Simulation summary

amorphous InGaZnO<sub>4</sub> (a-InGaZnO<sub>4</sub>), O atom (bonded to 2 In, 1 Ga and 1 Zn; 3.13 Å from the defect) at an O vacancy (charge +2; the missing O was bonded to 2 In and 1 Ga; nearest metals Ga at 2.4 Å, In at 2.5 Å, In at 2.5 Å, Ga at 3.0 Å and Zn at 3.1 Å); DFT-r2SCAN (remark: such values missed their lab check; a learned potential made the glass); nuclear quadrupole coupling constant C_Q of ¹⁷O: -3.52 MHz; quadrupolar asymmetry parameter η<sub>Q</sub>: 0.75